Calculated properties

Experiment gives Zn3V2O8 (Cmce) a density of 5000 kg/m³. With r2SCAN, we obtain for orthorhombic zinc orthovanadate (Cmce, #64) a formation energy relative to the convex hull of 0.0 meV atom⁻¹, an atomisation energy per atom of 4.96 eV/atom and a density of 4.91 g/cm^3.